Ag2TcI6 [R-3] was studied in DFT (PBEsol), where its DOS near EF (about ±0.4 eV) equals 0.839 states/eV per atom.
Within DFT (PBEsol), a neutral Si-on-Ge antisite defect (SiGe) in LaIrGe2Si [I4mm] (25-atom cell) is found to have a DOS near EF (about ±0.4 eV) of 0.323 states/eV per atom.